## O-MoO2Cl*-bearing amorphous Ta2O5 surface with 4.7 OH per nm², made by O-H* + MoO2Cl2 → O-MoO2Cl* + HCl, reaction MoO2Cl* + H2 → MoHO2* + HCl, 1.27 nm² surface unit cell, gas-phase pressure of 10 Pa
transition-state theory on ωB97M-V//r2SCAN+rVV10 results
remark: not checked against measurements; one patch of a glass that a learned potential made; the precursor's own reaction is doubtful; the reference surface relaxed to a lower form; the slab has a lower form
log10 of the net turnover frequency in s⁻¹ at 150 °C, neglecting competing reactions: -15.7
log10 of the net turnover frequency in s⁻¹ at 250 °C, neglecting competing reactions: -12.3
log10 of the net turnover frequency in s⁻¹ at 350 °C, neglecting competing reactions: -10.0
log10 of the net turnover frequency in s⁻¹ at 450 °C, neglecting competing reactions: -8.3

## InN in P63mc, slip by 1/3[1-100] on (0001), in the glide set, with 2×10²⁰ free holes per cm³
HSE06 on r2SCAN geometries results
remark: not checked against measurements; the cell has little or no gap
unstable stacking fault energy γ_usf with relaxation only normal to the slip plane: 1436 mJ/m²
GSFE at full slip (normal relaxation only): 99.7 mJ/m²